With LAK on r2SCAN geometries, we obtain for an O atom (bonded to 2 In and 1 Ga; 2.86 Å from the defect) at an O vacancy holding two H (charge +2; as one H on metal and a hydroxyl; the missing O was bonded to 2 Ga and 1 Zn; nearest metals Ga at 1.9 Å, Ga at 1.9 Å, Zn at 2.6 Å, In at 3.6 Å and Ga at 3.8 Å) in InGaZnO<sub>4</sub> (amorphous, low density, 5.24 g/cm³) (remark: such values missed their lab check; a learned potential made the glass) an oxygen-17 quadrupolar coupling C_Q of 3.97 MHz.